First-principles data

[DFT (PBEsol)] Al2GaScN4 (#6), neutral V_N defect (next to 1 Al, 2 Ga and 1 Sc), simulation box of 32 atoms: total spin magnetic moment of the cell = 0.923 Bohr magnetons, maximum atom-resolved spin moment = 0.076 Bohr magnetons
[r2SCAN+D3(BJ)] Ga3AlSb4 (#215), Ge_Sb defect, dopant: Ge, 25% (remark: doubtful): total spin magnetic moment of the cell = 0.343 Bohr magnetons, maximum atom-resolved spin moment = 0.032 Bohr magnetons